First-principles data

At the BEEF-vdW level, As_Ge (6-fold site) in Mn2CuGe2 [P2/c, #13] (1 in 12) (remark: doubtful: it includes the strain energy of another functional's geometry) shows a substitution energy of 0.07 eV.
At the rev-vdW-DF2 level, Ag_Pd (4-fold site) in Al2Pd2La [P4/nmm, #129] (1 in 16) shows a density of states within about 0.4 eV of the Fermi level of 0.717 states/eV per atom.
At the HSE06 level, WTi5Ge2Si2 [Cmmm, #65] (remark: doubtful: it includes the strain energy of another functional's geometry) shows a formation energy of -0.39 eV per atom.
According to HSE06, v_Ag^{0} (next to 3 Ag, 8 Ca and 3 Rh) in Ag3RhCa4 [R-3m, #166] (32-atom cell, from the pure elements) (remark: doubtful: it includes the strain energy of another functional's geometry) has a formation energy of 0.38 eV.
At the PET-MAD-S 1.6 (machine-learned potential) level, Ge_Ga in Ga3Sc10As3 [P-62m, #189] (1 in 6) shows a substitution energy of -0.76 eV.
According to LDA, Ge6SnTe8 [R-3, #148] has a calculated band gap of 0.00 eV.
According to PBE0, Tc_Re in ReRbO4 [I41/a, #88] (1 in 8) has a calculated widest gap near the Fermi level of 5.971 eV and a calculated gap between filled and empty levels of 5.971 eV.
According to MGGAC, the (100) facet of HgNaCsTe2 [I-4m2, #119] (9.5 Å film) has an electron affinity of 3.17 eV.
According to PBEsol, Mg substituting for Co in Co2AlSi2 [P-3m1] (1 in 12) has a substitution energy of 3.04 eV.
At the r2SCAN level, Sn10Au4Ni [R-3m, #166] shows a formation energy of -0.04 eV per atom.
According to r2SCAN, the (101) surface of TaCo8 [I4/mmm] (9.6 Å film) has a density of states within about 0.2 eV of the Fermi level of 0.780 states/eV per atom, a spin polarisation near the Fermi level of -65.71 % and a largest spin moment on one atom of 1.970 μB.
At the rev-vdW-DF2 level, La_Pd^{0} (site 1 of 3) in Pd5PtLa2 [Pbam, #55] (32-atom cell) shows a density of states within about 0.4 eV of the Fermi level of 0.273 states/eV per atom.
At the HLE17 level, the (101) facet of CuScOS [P4/nmm, #129] (13.2 Å film) (remark: doubtful: the cells may differ in a second way, such as a distortion that only some of them made, so their differences needn't come from the stated change) shows an electron affinity of 4.40 eV.
At the HSE06@PBE level, the (100) facet of Cd3SSeTe [Imm2, #44] (4.4 Å film) shows an electron affinity of 3.48 eV.
At the HSE06 level, a (001)-oriented film of AgPt5Mg6 (about 14 Å thick ({101} on the underlying tetragonal axes)) shows a density of states within about 0.2 eV of the Fermi level of 0.233 states/eV per atom.
At the PBEsol level, Nb_W (next to 6 V and 2 W) in W5V3 [Im-3m, #229] (1 in 20) shows a density of states within about 0.4 eV of the Fermi level of 0.688 states/eV per atom.